Simulation summary

In_P near the Al<sub>2</sub>O<sub>3</sub>/In-terminated InP(001) interface, 1.1 Å into the InP from interface 2, the lower cation-terminated (001) face of InP against Al2O3, at a site bonded to 4 In; TASK (remark: one site in one model; a metastable level in HSE06; includes a wider rearrangement of the stack; the same calculation in HSE06 missed its lab check); (+2/+1) charge transition level above the VBM of InP 0.75 eV; (+1/0) charge transition level above the VBM of InP 0.68 eV